| formula | system | functional | remark | result |
|---|---|---|---|---|
| H interstitial near the amorphous SiO2/amorphous InGaZnO4 interface | z = 4.0 Å into a-InGaZnO4 (z = 0 at interface 2), nearest bonded atoms 1 O at q = +1 and 1 Ga at q = -1 | HISS | one site in one model; one charge is only metastable; the glass itself may hold the carrier; its depth differs with its charge; the same calculation in HSE06 missed its lab check | transition level above valence band of amorphous InGaZnO4 (+1/-1) 4.33 eV |
| oxygen vacancy near the a-Al2O3/a-InGaZnO4 interface | a-InGaZnO4 side of interface 2, d = 0.7 Å | HISS | one site in one model; one charge is only metastable; the glass itself may hold the carrier; a lower structure may be missing; the same calculation in HSE06 missed its lab check | transition level above valence band of amorphous InGaZnO4 (+2/0) 3.62 eV |